{"compound": "Sc3Y2Ga2N7", "space_group": "#160", "system": "12 GPa", "method": "DFT-PBEsol", "remark": "doubtful: the gap is so narrow that the bands may be inverted", "effective mass of electrons [mₑ]": 0.31}
{"compound": "C16H4Cl4N4", "space_group": "P-1", "system": "+1% biaxial strain in the (001) plane", "method": "HSE06+D3(BJ)", "effective mass of electrons [mₑ]": 3.58}
{"compound": "PNbO4", "space_group": "#15", "method": "TASK", "effective mass of electrons [mₑ]": 0.90}
{"compound": "ZnGa2O4 spinel", "system": "+0.8% axial strain in the [001] direction", "method": "GLLB-SC", "effective mass of electrons [mₑ]": 0.29}
{"compound": "Ca2ScTaO6", "space_group": "Fm-3m", "method": "WC", "effective mass of electrons [mₑ]": 0.54}
{"compound": "In2Te3", "space_group": "I41md", "method": "DFT-HSE06", "effective mass of electrons [mₑ]": 0.38, "experimental value": "In2Te3 (α, F-43m): electron mass = 0.7 m_e (density-of-states)"}
{"compound": "C12H14Cl4N4O2Pt", "space_group": "#2", "system": "4.5 GPa", "method": "DFT (LDA)", "effective mass of electrons [mₑ]": 2.29}
{"compound": "Mg2VO3", "space_group": "#71", "method": "DFT-r2SCAN", "effective mass of electrons [mₑ]": 0.39}
{"compound": "C3HClTe3", "space_group": "P21/c", "system": "at 2 GPa", "method": "rVV10", "effective mass of electrons [mₑ]": 0.75}
{"compound": "InGa7Se5S3", "space_group": "P3m1", "system": "at 3 GPa", "method": "GLLB-SC", "effective mass of electrons [mₑ]": 0.51}
{"compound": "Ca4As2HBr", "space_group": "#166", "method": "rMS-RPBEl", "effective mass of electrons [mₑ]": 0.65}
{"compound": "Sc6YGaN8", "space_group": "C2", "method": "DFT-PBEsol", "remark": "doubtful: the gap is so narrow that the bands may be inverted", "effective mass of electrons [mₑ]": 0.21}
{"compound": "Pb2AlTaO6", "space_group": "Fm-3m", "method": "DFT-HSE06", "effective mass of electrons [mₑ]": 0.27}
{"compound": "Al2SiO5", "space_group": "#63", "method": "SCAN+rVV10", "effective mass of electrons [mₑ]": 0.41}
{"compound": "W3S2Se2Te2", "space_group": "P3m1", "method": "HSE06+D3", "effective mass of electrons [mₑ]": 0.56}
{"compound": "C2H7N3O2", "space_group": "#2", "system": "1 GPa", "method": "HSE06+D3(BJ)", "effective mass of electrons [mₑ]": 2.97}